DFT results

rev-vdW-DF2 gives the band of the C-H stretch of CH2 bonded to C and N (the lower in wavenumber of 2 such; one mode per cell) at the reacting site after the step O-H* + O-Hf(NEtMe)3* → (O)2Hf(NEtMe)2* + HNEtMe (earlier: Hf(NEtMe)4 binds at O-H and loses NEtMe as HNEtMe) on amorphous SiO2 with 4.1 OH per nm² (1.5 nm² cell) (remark: not checked against measurements; one small patch, and a learned potential made the glass; the product may have lower forms) an integrated IR absorption intensity per cell, polarised along the surface normal of 43 km/mol.

GGA-PBEsol predicts that the band of the rock of PH2 bonded to Si (one mode per cell) at the reacting site after the step PH3(g) → PH2* + H* (at the two atoms of one dimer (bare Si and bare Ge)) on silicon (001) (clean, 2x1 reconstruction) (lateral cell size 2.4 nm²) (remark: not checked against measurements; the product may have lower forms; rough, from few k-points) has an IR band intensity per simulation cell (sum over both field directions parallel to the surface) of 62 km/mol.